Calculated properties

Q: What does r²SCAN give for tetragonal Y3Rh2Ir in P4/mmm?
A: The average volume per atom is 19.9 Å³ per atom.